Rhenium incorporated on the tantalum sublattice in A15 AuTa3 (site fraction 1/24) was studied in r2SCAN-L, where its density of states within about 0.4 eV of the Fermi energy equals 1.058 states/eV per atom.
Within WC, lead incorporated on the cobalt sublattice in CoCuGaO4 (Imma, #74) (site fraction 1/4) (remark: not the ground state) is found to have a density of states within about 0.4 eV of the Fermi energy of 0.597 states/eV per atom, a DOS spin polarization near E_F of -8.26 %, a cell spin magnetic moment of 8.512 Bohr magnetons and a largest atomic spin magnetic moment of 2.617 Bohr magnetons.
Within r2SCAN meta-GGA, Ni4PtZr (F-43m, #216) is found to have a density of states within about 0.4 eV of the Fermi energy of 1.004 states/eV per atom.
Within HSE06 hybrid DFT, a neutral titanium monovacancy in AlCu3Ti2 (P63/mmc, #194) (36-atom simulation cell) is found to have a density of states within about 0.4 eV of the Fermi energy of 0.436 states/eV per atom, a DOS spin polarization near E_F of 2.04 %, a cell spin magnetic moment of 17.22 Bohr magnetons and a largest atomic spin magnetic moment of 1.320 Bohr magnetons.
Sn2Te3 (R-3m, #166) was studied in r2SCAN+rVV10, where its density of states within about 0.4 eV of the Fermi energy equals 0.439 states/eV per atom.
A neutral Ni-on-Al antisite (9-fold site) in La3NiAl5 (P31m) (27-atom cell) was studied in HSE12s+SOC, where its density of states within about 0.4 eV of the Fermi energy equals 0.464 states/eV per atom.
Within r2SCAN+D3(BJ)-ATM+SOC, yttrium incorporated on the platinum sublattice in MoPt2-type Pt2W (site fraction 1/18) is found to have a density of states within about 0.4 eV of the Fermi energy of 0.571 states/eV per atom.
Within vdW-DF2, Au4BaIn6 (P-6m2, #187) (remark: doubtful) is found to have a density of states within about 0.4 eV of the Fermi energy of 0.389 states/eV per atom.